ordered Ta0.5Nb0.5SSe in P-6m2, neutral Se vacancy, 24-atom cell by PBE+D3(BJ) => average outward displacement of the defect's nearest neighbors 0.201 Å, greatest distance moved by any host atom 0.385 Å
ordered Hf0.125Zr0.875N in C2/m, neutral Zr vacancy (site 3 of 4), 32-atom cell by DFT-r2SCAN => average outward displacement of the defect's nearest neighbors 0.101 Å, greatest distance moved by any host atom 0.142 Å
YScAl4N6 in Cm, neutral N vacancy (site 2 of 4), 36-atom cell by DFT-PBEsol => average outward displacement of the defect's nearest neighbors -0.006 Å, greatest distance moved by any host atom 0.104 Å
Ga6AsSb5 in P3m1, neutral Sb vacancy (site 3 of 5), 36-atom cell by DFT (LDA) => average outward displacement of the defect's nearest neighbors -0.626 Å, greatest distance moved by any host atom 0.978 Å
GeSb2S2Te2 in R3m, neutral Sb vacancy (site 1 of 2), 28-atom cell by rVV10 => average outward displacement of the defect's nearest neighbors 0.016 Å, greatest distance moved by any host atom 0.321 Å
ordered Ge0.8Si0.2 in C2/m, neutral Si vacancy, 30-atom cell by DFT-PBEsol => average outward displacement of the defect's nearest neighbors -0.357 Å, greatest distance moved by any host atom 0.561 Å
ordered Mo0.5W0.5SSe in P3m1, neutral Mo vacancy (next to 3 S and 3 Se), 36-atom cell by r2SCAN+D3(BJ) => average outward displacement of the defect's nearest neighbors 0.037 Å, greatest distance moved by any host atom 0.173 Å
ordered Ge1.5Si1.5N4 in R-3m, neutral Si vacancy, 28-atom cell by DFT-PBEsol => average outward displacement of the defect's nearest neighbors 0.169 Å, greatest distance moved by any host atom 0.273 Å